Calculated properties

Compound  System  Method  Remark  Result
lanthanum-doped HfO₂/SiO₂ on (001) silicon  Si atom (bonded to 1 F at 1.59 Å, 1 O at 1.64 Å and 2 Si at 2.36 Å; bonded to the added F; 0.5 Å into the Si from the Si/SiO2 interface at the channel's lower face) at a Si dangling bond (backed by two Si and one O) with added F (charge 0; 0.2 Å into the amorphous SiO2 from the Si/SiO2 interface at the channel's lower face) in a stack  r2SCAN ΔSCF on HSE06 geometries  atoms' shifts narrowly missed their lab check; one small model of the interface; the frozen core made Si's shifts 12% too large in test molecules  core-level Si 2p binding-energy shift (relative to the mean line inside the Si without the defect) 2.03 eV
unfunctionalized (101̄0) face of ZnO in the wurtzite structure  surface Zn atom (bonded to 3 O, and to O of the adsorbate; level with the adsorbate-free surface's top heavy atom; one of 4 alike) beside the adsorbed product of the step Ti(OiPr)4 → Ti(OiPr)3* + OiPr*, surface concentration Γ = 0.75 nm⁻²  r2SCAN ΔSCF on r2SCAN+rVV10 geometries  its lab check passed, but had no case like this; the product may have lower forms  core-level Zn 2p3/2 binding-energy shift (relative to the substrate's own line) 0.18 eV; initial-state part of the Zn 2p3/2 shift (relative to the substrate's own line) 0.13 eV; final-state (screening) part of the Zn 2p3/2 shift (relative to the substrate's own line) 0.05 eV